{"compound": "baddeleyite-type HfO₂", "system": "Ni at an interstitial site, net charge +2 e", "method": "r²SCAN", "distance from Ni to O (the 4 nearest O) [Å]": 1.85, "stretching force constant between Ni and O (the 4 nearest O) [eV/Å²]": 12.0, "distance from Ni to Hf (the 2 nearest Hf) [Å]": 2.51, "stretching force constant between Ni and Hf (the 2 nearest Hf) [eV/Å²]": 6.7}
{"compound": "tetragonal rutile O₂Sn", "system": "Ni atom occupying a Sn lattice site, electrically neutral", "method": "r²SCAN", "distance from Ni to O (the 4 nearest O) [Å]": 1.93, "stretching force constant between Ni and O (the 4 nearest O) [eV/Å²]": 5.1, "distance from Ni to O (the 5th to 6th nearest O) [Å]": 1.94, "stretching force constant between Ni and O (the 5th to 6th nearest O) [eV/Å²]": 3.8}